Simulation summary

[GGA-PBEsol] polar orthorhombic (Pca21) Hf0.5Zr0.5O2 with La on 6.25% of the cation sites and Ta on 6.25% of the cation sites, (001) film at 0% biaxial strain, one quasi-random Hf14Zr14La2Ta2O64 cell, lowest unconstrained path found for polarization reversal in 32 formula units (remark: not checked against measurements; its saddle is one of uniform reversal): ferroelectric switching barrier = 30.4 meV per formula unit
[HSE06 hybrid DFT] interstitial Cu near the interface of amorphous Al2O3 on amorphous InGaZn4O7, 1.8 Å into the amorphous Al2O3 from interface 1, bonded to 4 O at charge +3, bonded to 4 O at charge +1 (remark: one site in one model; not converged with the cell's size; this method missed its lab check; includes rebonding): vertical trap level ET − EV(a-InGaZn4O7) for charge +1 → +2 = 0.00 eV, Franck-Condon relaxation energy in charge state +2 after the vertical transition from +1 = 2.20 eV, ΔQ between the relaxed geometries of charge states +2 and +1 = 14.9 amu^½ Å
[r2SCAN molecular dynamics] rearranged form of amorphous Si3N4 with NH2 and NH, one impact of a neutral 5 eV O atom, incident along the normal, aimed at a point 0.1 Å from the highest Si atom, on a line that passes 0.60 Å from H 0.7 Å above the top and 0.66 Å from N at the top, slab at 0 K, at the moment of the greatest force on the projectile (remark: the total energy wasn't well conserved; one trajectory, not a mean; a learned potential made the glass): E_kin,proj = 0.05 eV
[HSE06 hybrid DFT] ordered Sc0.125Al0.875N [Cm, No. 8], Mo interstitial, an ordered alloy, with the pure elements as reservoirs (remark: a lower state may be missing; a hybrid suits this metal reservoir poorly; not checked against measurements): defect formation energy at the valence band maximum (q = -3) = 23.69 eV
[PBE0-D3(BJ)//ωB97X-D3(BJ)] post-reactive complex for MoOCl3 + SiH2Cl2 → MoO(SiHCl2)Cl2 + HCl (silylation, gas phase), doublet (remark: not checked against measurements): enthalpy change from the free reactants at 298 K = 32.8 kJ mol⁻¹
[PBE0-D3(BJ)//ωB97X-D3(BJ)] the gas-phase ion-pair formation e⁻ + Ti(tBu)(OMe)3 → Ti(OMe)3⁻ + tBu⁺ + e⁻ (remark: not checked against measurements): reaction threshold energy from thermochemistry at 0 K = 8.77 eV
[RPBE-D3//r2SCAN+rVV10] N2O adsorbate on a substrate-free WSe2 monolayer, coverage 0.66 per nm², intact (remark: not checked against measurements): binding energy to the surface (negative if bound) = -0.19 eV
[transition-state theory on r2SCAN+rVV10] single Sb adatom at a type-A step edge (square microfacet) of Ir(111) (remark: this method missed its lab check on barriers): k_edge per path for hopping along the step foot (T = 25 °C) = 0.79 s⁻¹, k_edge per path for hopping along the step foot (T = 100 °C) = 270 s⁻¹, k_edge per path for hopping along the step foot (T = 250 °C) = 200000 s⁻¹, k_edge per path for hopping along the step foot (T = 400 °C) = 8.1e+06 s⁻¹
[HSE06-D3(BJ)//r2SCAN+rVV10] (111) CaF2, reaction Ca* + F* + Ga(NMe2)3(g) → Ca(NMe2)* + GaF(NMe2)2(g) at a top Ca atom (originally bonded to 7 F), 1.52 nm² cell (remark: not checked against measurements): reaction energy for uptake of the ligand = 1.39 eV
[RPBE//rev-vdW-DF2] Cl transfer to the surface (SiCl4* → SiCl3* + Cl*) on the Si-terminated (112) slab of tetragonal MoSi2 with a preadsorbed Br layer of 6.5 atoms nm⁻², 1.24 nm² cell (remark: the layer has a lower arrangement that the search missed; the surface itself rearranges; the layer rearranges into a higher form than its reference, and a lower one may exist; it binds differently on the clean surface): ΔΔE_TS (covered − clean, each vs. gas phase) = 2.19 eV
[transition-state theory with Eckart tunneling on r2SCAN-D4//ωB97X-D3(BJ) (ωB97X-V for some structures)] the gas-phase reaction MoO2Br2 + Si(NH2)4 → MoO2(NH2)Br + SiBr(NH2)3, second reactant: a molecular model of an amino group; surface modeled: silicon nitride (remark: not checked against measurements; the pair has a much lower bound form, so the molecule may stay on the site instead; another of the model's groups binds in the highest saddle, which may lie too low; a lower saddle may exist; overstated, as the saddle lies below the reactants): log10 of the high-pressure-limit rate constant (cm³ molecule⁻¹ s⁻¹) at 100 °C = -16.9, log10 of the high-pressure-limit rate constant (cm³ molecule⁻¹ s⁻¹) at 200 °C = -16.9, log10 of the high-pressure-limit rate constant (cm³ molecule⁻¹ s⁻¹) at 300 °C = -16.8, log10 of the high-pressure-limit rate constant (cm³ molecule⁻¹ s⁻¹) at 400 °C = -16.8
[r2SCAN on r2SCAN+rVV10 geometries] clean Al(111) surface, surface Al atom (bonded to 2 Al, and to 2 F and N of the adsorbate; 1.4 Å above the adsorbate-free surface's top heavy atom) beside reacted NF3 (split into N (on Al) and 3 × F (on Al)), coverage 0.91 per nm² (remark: other products may be lower): ground-state q_Bader(Al) = 2.09 e, atoms-in-molecules (AIM) charge on Al with the core vacancy present and its charge counted = 1.57 e
[r2SCAN+rVV10] OH-terminated m-HfO2(001) (7.6 bridging OH nm⁻²), C atom (bonded to H and 2 C) of intact adsorbed acetylacetone (enol), coverage 0.95 per nm² (remark: at best metastable, as a reacted form is lower): bond length d(C-H) = 1.08 Å, minimum bond distance r_min(C–C) = 1.38 Å, max. C-C bond distance = 1.42 Å, height h above the top non-H atom of the adsorbate-free slab = 3.1 Å
[RPBE//rev-vdW-DF2] SiH2Cl2 on Mo3Si(110) with Si termination and an F precoverage of 14.8 per nm², 1.35 nm² cell (remark: the same calculation in rev-vdW-DF2 missed its lab check on clean surfaces; the surface itself rearranges; the layer rearranges into a lower form than its reference; it may split as it lands; may include a further rebuilding of the surface): ΔE_ads (negative for stable adsorption) = 0.12 eV
[r2SCAN meta-GGA] amorphous In-Ga-O with In:Ga = 1:5, H atom (neighbours Ga at 1.58 Å (which has 4 O), Ga at 1.74 Å (4 O); nearest O at 2.38 and 2.39 Å) at an O vacancy holding one H (charge -1; as H on metal; the missing O was bonded to 3 Ga; nearest metals Ga at 1.6 Å, Ga at 1.8 Å, Ga at 2.5 Å, Ga at 3.4 Å and Ga at 3.6 Å) (remark: such values missed their lab check, which had only other elements; a learned potential made the glass; metals trap two of the electrons, and in HSE06 such forms are almost never as stable as charge +1): nuclear quadrupole coupling constant C_Q of ²H = 0.112 MHz, EFG tensor asymmetry = 0.04
[r2SCAN on r2SCAN+rVV10 geometries] phosphosilicate glass (PSG) with P:Si = 1:8 (Si32P4O74 model), reaction Si-O + H2S → Si-SH + H-O of one molecule with one Si-O bond, at one 1.63 Å bond picked for a low transition state, with the attacked Si bonded to 4 O, and the leaving O to 2 Si at an angle of 127° to the bond (remark: the same calculation in r2SCAN+rVV10 missed its lab check on reaction energies; the glass is a bond-switching model): reaction energy relative to the gas-phase molecule and the pristine glass (negative = exothermic) = 0.82 eV
[GGA-PBEsol] Pb monomer on Mo(110) (remark: the same calculation in r2SCAN+rVV10 missed its lab check on barriers): lowest hopping diffusion barrier = 0.303 eV
[PBEsol on HSE06 geometries] wurtzite ZnO [P63mc], Ga on Zn's site next to N on O's site, charge +1, spin 1/2, about Cs symmetry: net spin magnetization summed over all Ga sites = 0.00 electrons, net spin magnetization summed over all N sites = 0.44 electrons, net spin magnetization summed over all O sites = 0.39 electrons, net spin magnetization summed over all Zn sites = 0.17 electrons
[LAK ΔSCF on r2SCAN geometries] amorphous In-Zn-O with In:Zn = 1:2, O atom (neighbours Zn at 1.86 Å (which has 4 O), Zn at 1.98 Å (3 O), In at 2.07 Å (5 O); 2.67 Å from the defect) at interstitial H (charge -1; as H on metal; nearest metals Zn at 1.6 Å, In at 2.2 Å, Zn at 2.4 Å, Zn at 3.1 Å and In at 3.3 Å) (remark: not checked against measurements; a learned potential made the glass; usually not the lowest form at this charge; without the cell's charged background, about 0.2 eV higher per unit of positive charge): O 1s chemical shift in binding energy, referenced to the average of all O sites in the defect-free film = -0.54 eV
[HSE06 on r2SCAN geometries] amorphous In-Zn-O with In:Zn = 5:1, O atom (bonded to 3 In; to 4 In without the defect; 2.93 Å from the defect) at interstitial H (charge -1; as a hydroxyl; nearest metals Zn at 2.2 Å, In at 2.4 Å, In at 2.5 Å, In at 2.7 Å and In at 3.1 Å) (remark: such values missed their lab check; a learned potential made the glass; the structure isn't a minimum in HSE06; it may ionize in a larger cell; metals trap two of the electrons, and in HSE06 such forms are almost never as stable as charge +1; includes a lasting rearrangement of the glass): oxygen-17 quadrupolar coupling C_Q = 3.13 MHz
[TASK] N on O's site near the interface of Al2O3 on Al0.25Ga0.75N(0001), 2.8 Å into the amorphous Al2O3 from interface 1, the Ga face, (0001), of Al0.25Ga0.75N against Al2O3, at a site bonded to 4 Al (remark: one site in one model; includes a wider rearrangement of the stack; its depth differs with its charge; the same calculation in HSE06 missed its lab check): effective U for charge state +2 = 0.62 eV, effective U for charge state +1 = 0.87 eV, effective U for charge state 0 = -1.06 eV
[G0W0@ωB97X-D3(BJ)//ωB97X-D3(BJ)] gaseous GaMe(OSiMe3), name: methyl(trimethylsiloxo)gallium (remark: not checked against measurements): vertical ionization energy from occupied level 13 (counted from the HOMO, degenerate levels as one) = 21.9 eV, vertical ionization energy from occupied level 14 (counted from the HOMO, degenerate levels as one) = 22.2 eV, vertical ionization energy from occupied level 15 (counted from the HOMO, degenerate levels as one) = 22.7 eV, vertical ionization energy from occupied level 16 (counted from the HOMO, degenerate levels as one) = 26.0 eV, vertical ionization energy from occupied level 17 (counted from the HOMO, degenerate levels as one) = 26.2 eV, vertical ionization energy from occupied level 18 (counted from the HOMO, degenerate levels as one) = 29.1 eV
[DD-r2SCAN] wurtzite AlN [P63mc], vanadium (V, which isn't a vacancy) on Al's site, net spin 1 μB at charge +1 and 2 μB at charge 0 (remark: such values missed their lab check): FWHM at 0 K of the luminescence from electron capture by a centre of charge +1 = 0.67 eV, emission linewidth at 0 K for hole capture by the 0 charge state = 0.64 eV
[r2SCAN meta-GGA] amorphous In-Ga-O with In:Ga = 3:1, Ga atom (bonded to 4 O at 1.82 to 1.90 Å), defect-free, quenched sample 7 (remark: such values missed their lab check; a learned potential made the glass): ⁷¹Ga C_Q = 14.4 MHz, EFG tensor asymmetry = 0.86
[r2SCAN meta-GGA] HfZrO4 [Pc], La on Hf's site next to Ta on Hf's site, polar orthorhombic phase, Hf and Zr in alternate (001) planes, charge -2 (remark: such values missed their lab check; the ground state's spin is unsure): O 1s BE shift vs. defect-free bulk in the initial-state approximation (single atom 3.0 Å from the defect centre, higher-valued of 2 environments at this distance) = 0.01 eV, initial-state O 1s core-level binding energy shift relative to the pristine crystal for an atom 3.1 Å from the defect center = -0.11 eV, initial-state O 1s core-level binding energy shift relative to the pristine crystal for an atom 3.3 Å from the defect center = -0.44 eV, initial-state ΔEB(O 1s), defective minus perfect crystal, for a single atom 3.7 Å from the defect centre (lower signed value of 2 site types there) = -0.45 eV, O 1s BE shift vs. defect-free bulk in the initial-state approximation (single atom 3.7 Å from the defect centre, higher-valued of 2 environments at this distance) = -0.24 eV, initial-state ΔEB(O 1s), defective minus perfect crystal, for a single atom 4.0 Å from the defect centre (lower signed value of 2 site types there) = -0.54 eV
[HSE06 on r2SCAN geometries] amorphous mixed oxide of indium, gallium and zinc in the atomic proportions 1:1:2, Zn atom (bonded to 5 O; 3.57 Å from the defect) at an O vacancy (charge +2; the missing O was bonded to 2 In and 2 Zn; nearest metals Zn at 1.8 Å, In at 2.3 Å, In at 2.3 Å, Zn at 2.8 Å and Ga at 3.3 Å) (remark: such values missed their lab check; a learned potential made the glass): ⁶⁷Zn C_Q = 24.2 MHz
[r2SCAN+rVV10] bilayer of α-In2Se3-type Al2Se3 (fourfold side down) on α-In2Se3-type Al2Se3 (fourfold side up) midway between AcBbA BcCaB and AcBbA CaAbC stacking, sites lettered from the bottom, anions in capitals (remark: not checked against measurements): energy referenced to the AcBbA BcCaB stacking sequence = 13.10 meV per unit cell, interlayer distance between facing atomic planes = 3.503 Å
[B3LYP-D4/C-PCM with no outer waters] [Pb(HPO4)(H2O)4](aq), roughly square pyramidal, singlet, ligand bound by 1 phosphoryl O, protonated at phosphoryl O; ligand, in any protonation state: phosphate: maximum harmonic vibrational wavenumber = 3819 cm^-1
[HSE06 hybrid DFT] cubic BN, Mn dopant on a B site, net spin 4 μB at charge 0 and 5 μB at charge -1 (remark: such values missed their lab check): FWHM at 0 K of the luminescence from electron capture by a centre of charge 0 = 0.61 eV, emission linewidth at 0 K for hole capture by the -1 charge state = 0.57 eV
[r2SCAN meta-GGA] amorphous mixed oxide of indium, gallium and zinc in the atomic proportions 3:2:1, O atom (bonded to 2 In, 1 Ga and 1 Zn; to 1 In, 1 Ga and 1 Zn without the defect; 2.71 Å from the defect) at an O vacancy (charge +2; the missing O was bonded to 1 In and 2 Ga; nearest metals Ga at 1.7 Å, In at 2.3 Å, Ga at 2.9 Å, Ga at 3.0 Å and In at 3.5 Å) (remark: such values missed their lab check; a learned potential made the glass; the sign means little, as η is near 1): oxygen-17 quadrupolar coupling C_Q = 4.49 MHz, EFG tensor asymmetry = 0.99
[r2SCAN on HSE06 geometries] alpha-Al2O3, defect pair of a Hf dopant on an Al site and interstitial O, charge 0, spin 1/2, about C1 symmetry, nucleus: Al with 6 O at 1.84 to 2.00 Å, 1.84 Å from the atom with the most spin (remark: this charge is never the stable one; the isotropic part lacks core polarization): isotropic component of the aluminum-27 hyperfine interaction = -13.7 MHz, ²⁷Al anisotropic hyperfine constant b (A∥ = a + 2b) = 0.91 MHz
[rev-vdW-DF2] clean Si0.25Ge0.75(001)-2×1, band of the antisymmetric B-H stretch of BH2 bonded to Si (one mode per cell) at the reacting site after the step BH3(g) → BH2* + H* (at the two atoms of one dimer (bare Si and bare Si)), 2.5 nm² cell (remark: not checked against measurements; the product may have lower forms): infrared intensity per cell for polarization perpendicular to the surface = 0.0 km/mol